Simulation summary

compound, symmetry, theory, lowest optical phonon at the zone centre (negative if imaginary) [cm⁻¹]
Sr2LiAuO4 (strontium lithium gold oxide), P4/mmm, DFT (PBEsol), 100.6